Measurements on InLiS2 (Pna21) find a band gap of 3.56 eV (298 K). HSE06 gives InLiS2 (Pnnm) a theoretical band gap of 2.02 eV.

GW (G₀W₀@HSE06) gives AgAsTeO6 (P-31c) a theoretical band gap of 3.23 eV.

r2SCAN predicts that Cu3Pd2K (P6/mmm) has a theoretical band gap of 0.00 eV.

HSE06 gives MgVO2 (Fd-3m) a theoretical band gap of 3.10 eV.

r2SCAN predicts that OsNa2F7 (P1) has a theoretical band gap of 0.39 eV.

r2SCAN gives ScFe2CaN3 (P-4m2) a theoretical band gap of 0.31 eV.

r²SCAN+rVV10 gives VMn2S3 (Pbcm) a theoretical band gap of 1.01 eV.

r²SCAN+rVV10 gives IrBiYSe5 (Pmc21) a theoretical band gap of 0.00 eV.

HSE06 gives KCuMnS2 (I-4m2) a theoretical band gap of 2.95 eV.

HSE06 gives VO (Pmmn) a theoretical band gap of 3.23 eV.

r2SCAN predicts that Mn2TmSi2C (P4/mmm) (remark: 4f levels left out) has a theoretical band gap of 0.00 eV.

r2SCAN predicts that BiGaO3 (P63/mmc) has a theoretical band gap of 1.78 eV.

r²SCAN+U predicts that Ga3FeCu2O8 (C2/m) has a theoretical band gap of 1.96 eV.

HSE06 predicts that ordered Cs2Te0.25Se0.75 (I4/mmm) has a theoretical band gap of 2.59 eV.

r2SCAN gives Fe5Cu2Ag2NaSe10 (P222) a theoretical band gap of 0.64 eV.

r2SCAN gives W4ScB (P4/nmm) a theoretical band gap of 0.00 eV.